DFT results

r2SCAN with HSE06 band edges run on B20 RuSi, Pd_i, each chemical potential set to the energy per atom of the pure element (remark: an unsure finite-size correction; a lower state may be missing; not checked against measurements) finished: formation energy ΔEf with the Fermi level at the center of the bandgap = 5.06 eV, most stable charge state with the Fermi level at midgap = 0.00 e
hybrid DFT (HSE06) run on tetragonal InAlP2 (P-4m2, No. 115), Cu_i, each chemical potential set to the energy per atom of the pure element (remark: a lower state may be missing; not checked against measurements) finished: formation energy ΔEf with the Fermi level at the center of the bandgap = 0.93 eV, most stable charge state with the Fermi level at midgap = 1 e, ΔEf(q = +1) with the Fermi energy at the VBM = -0.20 eV
rev-vdW-DF2 with HSE06 band edges run on rhombohedral LaAlO3, Fe_Al, each chemical potential set to the energy per atom of the pure element (remark: not checked against measurements) finished: formation energy ΔEf with the Fermi level at the center of the bandgap = 5.13 eV, most stable charge state with the Fermi level at midgap = 0.00 e
hybrid DFT (HSE06) run on MgZn7Se8 (F-43m), Si on Zn's site, an ordered alloy, on the 24g site with 4 Se neighbours at a mean 2.46 Å, with the pure elements as reservoirs (remark: not checked against measurements) finished: formation energy ΔEf with the Fermi level at the center of the bandgap = 2.10 eV, most stable charge state with the Fermi level at midgap = 2 e, ΔEf(q = +2) with the Fermi energy at the VBM = -0.40 eV, ΔEf(q = 0) with the Fermi energy at the VBM = 3.19 eV
rev-vdW-DF2 with HSE06 band edges run on tetragonal MgZnSe2 (P-4m2, No. 115), Ge_Mg, atomically ordered alloy, each species in equilibrium with its pure elemental phase (remark: not checked against measurements) finished: formation energy ΔEf with the Fermi level at the center of the bandgap = 2.94 eV, most stable charge state with the Fermi level at midgap = 1 e
hybrid DFT (HSE06) run on tetragonal perovskite PbTiO3, Sr_Ti, each chemical potential set to the energy per atom of the pure element (remark: a hybrid suits this metal reservoir poorly; not checked against measurements) finished: formation energy ΔEf with the Fermi level at the center of the bandgap = 3.70 eV, most stable charge state with the Fermi level at midgap = -2 e, ΔEf(q = 0) with the Fermi energy at the VBM = 6.15 eV, ΔEf(q = -2) with the Fermi energy at the VBM = 6.81 eV
rev-vdW-DF2 with HSE06 band edges run on HfZrO4 (P21, No. 4), Li_i, atomically ordered alloy, each species in equilibrium with its pure elemental phase (remark: a lower state may be missing; not checked against measurements) finished: formation energy ΔEf with the Fermi level at the center of the bandgap = -0.45 eV, most stable charge state with the Fermi level at midgap = 1 e
r2SCAN with HSE06 band edges run on trigonal LiNbO3, K_i, each chemical potential set to the energy per atom of the pure element (remark: a lower state may be missing; the guest may have taken a host atom's site; not checked against measurements) finished: formation energy ΔEf with the Fermi level at the center of the bandgap = -0.42 eV, most stable charge state with the Fermi level at midgap = 1 e
hybrid DFT (HSE06) run on luzonite-type Ga3AlAs4, Sn_Ga, atomically ordered alloy, each species in equilibrium with its pure elemental phase (remark: not checked against measurements) finished: formation energy ΔEf with the Fermi level at the center of the bandgap = 1.04 eV, most stable charge state with the Fermi level at midgap = 1 e, ΔEf(q = +1) with the Fermi energy at the VBM = 0.21 eV
rev-vdW-DF2 with HSE06 band edges run on cubic InAl3P4 (P-43m, No. 215), W_In, atomically ordered alloy, each species in equilibrium with its pure elemental phase (remark: not checked against measurements) finished: formation energy ΔEf with the Fermi level at the center of the bandgap = 2.77 eV, most stable charge state with the Fermi level at midgap = 1 e
rev-vdW-DF2 with HSE06 band edges run on orthorhombic MgZnO2 (Pmc21, No. 26), Fe_Mg, atomically ordered alloy, each species in equilibrium with its pure elemental phase (remark: not checked against measurements) finished: formation energy ΔEf with the Fermi level at the center of the bandgap = 2.60 eV, most stable charge state with the Fermi level at midgap = 1 e
r2SCAN+rVV10 with HSE06 band edges run on orthorhombic GeSe, Pb_Ge, each chemical potential set to the energy per atom of the pure element (remark: not checked against measurements) finished: formation energy ΔEf with the Fermi level at the center of the bandgap = -0.74 eV, most stable charge state with the Fermi level at midgap = 0.00 e